Calculated properties

DFT-r2SCAN predicts that CsKSnF6 (#149) has an average volume per atom of 22.6 Å³ per atom.
DFT-PBEsol predicts that HfFe2Al (#123) (ordered P4/mmm structure with 67% unlike-atom pairs) (remark: doubtful) has a spin polarisation of the electronic states near the Fermi level of -35.94 %.
DFT-PBEsol gives vacancy-ordered double perovskite Cs2SnBr6 (#225) a calculated VBM–CBM gap of 1.26 eV.
DFT (LDA) predicts that Cr3Co (#223) (uniaxially strained by +1.6% along [001]) has a net magnetic moment μ of 0.18 Bohr magnetons per atom.
DFT (LDA) gives InGaP2 (P3m1) a min. optical phonon freq. at Γ (imag. as negative) of 60.67 1/cm.
DFT-PBEsol gives Lu2CN2O2 (#164) a density ρ of 7.705 g/cm^3, an avg. NN distance rNN of 1.767 Å, an a-axis length of 3.608 Å, a length of lattice vector c of 8.068 Å and an avg. NN distance at the Lu site (7 neighbors) of 2.320 Å.
rVV10 gives C10H2F4O2Se (#2) an average volume per atom of 11.7 Å³ per atom.
DFT-PBEsol predicts that Fe3Co3PdNi5 (#25) (at 8 gigapascals) has a density of states N(E) averaged over approximately EF ± 0.4 eV of 0.839 states/eV per atom, a spin polarisation of the electronic states near the Fermi level of -44.66 % and a largest atomic spin magnetic moment of 2.760 Bohr magnetons.